{"compound": "BaAu11Zn", "space_group": "C2/m", "system": "(001) surface", "method": "DFT-r2SCAN", "surface formation energy [J/m2]": 0.80}
{"compound": "manganese iron silicide (MnFeSi2)", "space_group": "P21", "system": "(010) surface", "method": "DFT-r2SCAN", "surface formation energy [J/m2]": 1.88}
{"compound": "calcium silver fluoride (CaAgF4)", "space_group": "I4/mcm", "system": "(111) surface", "method": "DFT-r2SCAN", "surface formation energy [J/m2]": 0.63}
{"compound": "(111)-oriented intermetallic Pb5Bi4 surface", "space_group": "C2/m", "method": "r2SCAN+rVV10", "remark": "perhaps lowered by a distortion", "surface formation energy [J/m2]": 0.47}
{"compound": "(111)-oriented pyrochlore Y2Ti2O7 surface", "method": "r2SCAN+rVV10", "surface formation energy [J/m2]": 1.45}
{"compound": "copper platinum sulfide (CuPt5S8)", "space_group": "F-43m", "system": "(111) surface, same orientation, cut at a different position", "method": "DFT-PBEsol", "surface formation energy [J/m2]": 0.70}
{"compound": "lanthanum nickel manganese oxide (La2NiMnO6)", "space_group": "P21/c", "system": "(111) surface", "method": "DFT-r2SCAN", "surface formation energy [J/m2]": 1.35}
{"compound": "Ca3Au3In", "space_group": "Pnma", "system": "(511) surface", "method": "DFT-PBEsol", "surface formation energy [J/m2]": 0.85}
{"compound": "titanium platinum carbide (Ti3PtC)", "space_group": "Cmcm", "system": "(130) surface", "method": "DFT-r2SCAN", "surface formation energy [J/m2]": 2.00}
{"compound": "antiperovskite Fe3RhN", "space_group": "Pm-3m", "system": "(210) surface", "method": "DFT-r2SCAN", "surface formation energy [J/m2]": 2.05}
{"compound": "(0001)-oriented trigonal Bi2Ge2Te5 surface", "method": "r2SCAN+rVV10", "surface formation energy [J/m2]": 0.15}
{"compound": "(110)-oriented intermetallic Cr2MnFeAl2 surface", "space_group": "P4mm", "method": "DFT-r2SCAN", "surface formation energy [J/m2]": 1.84}
{"compound": "HfZrTc2", "space_group": "Fm-3m", "system": "(110) surface", "method": "DFT-r2SCAN", "surface formation energy [J/m2]": 2.43}
{"compound": "zirconium tin phosphide (Zr5Sn3P)", "space_group": "P63/mcm", "system": "(10-10) surface", "method": "DFT-r2SCAN", "surface formation energy [J/m2]": 1.58}
{"compound": "yttrium bismuth tantalum oxide (YBi3Ta12O36)", "space_group": "Cm", "system": "(010) surface", "method": "DFT-r2SCAN", "surface formation energy [J/m2]": 0.88}
{"compound": "hafnium silicide (Hf5Si4)", "space_group": "P41212", "system": "(112) surface", "method": "DFT-r2SCAN", "surface formation energy [J/m2]": 2.22}
{"compound": "(100)-oriented antiperovskite Y3SnC surface", "method": "DFT-r2SCAN", "surface formation energy [J/m2]": 1.06}
{"compound": "(201)-oriented intermetallic TiIn surface", "space_group": "P4/mmm", "method": "DFT-r2SCAN", "surface formation energy [J/m2]": 1.44}
{"compound": "(110)-oriented intermetallic Y12Pd5In surface", "space_group": "Immm", "method": "DFT-r2SCAN", "surface formation energy [J/m2]": 1.14}
{"compound": "(221)-oriented Cu2ZnSiSe3S surface", "space_group": "Cm", "method": "DFT-r2SCAN", "surface formation energy [J/m2]": 0.47}
{"compound": "(100)-oriented intermetallic Ti2AuBe2 surface", "space_group": "P4/mbm", "method": "DFT-r2SCAN", "surface formation energy [J/m2]": 2.60}
{"compound": "(10-11)-oriented hexagonal YSi2 surface", "method": "DFT-r2SCAN", "surface formation energy [J/m2]": 0.61}
{"compound": "molybdenum cobalt boride (Mo3CoB3)", "space_group": "Cmcm", "system": "(130) surface, nonmagnetic calculation", "method": "DFT-r2SCAN", "surface formation energy [J/m2]": 3.12}
{"compound": "(31-2)-oriented intermetallic Ag5Au4Zn2 surface", "space_group": "C2/m", "method": "DFT-r2SCAN", "surface formation energy [J/m2]": 0.90}
{"compound": "CdSiSb2", "space_group": "I-42d", "system": "(101) surface", "method": "r2SCAN+rVV10", "surface formation energy [J/m2]": 0.65}
{"compound": "(210)-oriented ordered Ge0.5Si0.5S2 surface", "space_group": "I222", "method": "DFT-r2SCAN", "surface formation energy [J/m2]": 0.04}
{"compound": "(101)-oriented intermetallic SrPd2Al9 surface", "space_group": "I41/amd", "method": "DFT-r2SCAN", "surface formation energy [J/m2]": 0.84}
{"compound": "(20-21)-oriented intermetallic Ti2IrGa3 surface", "space_group": "P63/mmc", "method": "DFT-r2SCAN", "surface formation energy [J/m2]": 1.47}
{"compound": "CuInSnS4", "space_group": "P4122", "system": "(101) surface", "method": "r2SCAN+rVV10", "remark": "may be polar", "surface formation energy [J/m2]": 0.69}
{"compound": "(112)-oriented Ga4GeSb2S surface", "space_group": "I-42m", "method": "r2SCAN+rVV10", "remark": "may be polar", "surface formation energy [J/m2]": 0.70}
{"compound": "(011)-oriented intermetallic TmLuOs surface", "space_group": "Pnma", "method": "DFT-r2SCAN", "surface formation energy [J/m2]": 1.35}
{"compound": "Ni7Ga3", "space_group": "C2/m", "system": "(20-1) surface", "method": "DFT-r2SCAN", "surface formation energy [J/m2]": 1.98}